Computed values

| Crystal | Case | Functional | Remark | Site-averaged aa component of the N Born effective charge tensor [e] | Average Z*_bb(N) [e] | Mean N Born charge Z* parallel to the c axis [e] |
|---|---|---|---|---|---|---|
| anatase TiO2 with 2 N_O + 1 O vacancy per 8 f.u. | lowest arrangement found, stress-free, space group C2/m, the ideal anatase cell's axes a ≤ b | PBEsol on r2SCAN+rVV10 geometries | not checked against measurements | -0.83 | -5.53 | -3.37 |
| perovskite cell of 8 SrTiO3 units with co-substitution of 1 Sr by La and 1 O by N | lowest arrangement found, stress-free, space group P1, pseudocubic axes a ≤ b ≤ c | PBEsol on r2SCAN+rVV10 geometries | not checked against measurements | -2.65 | -2.64 | -7.05 |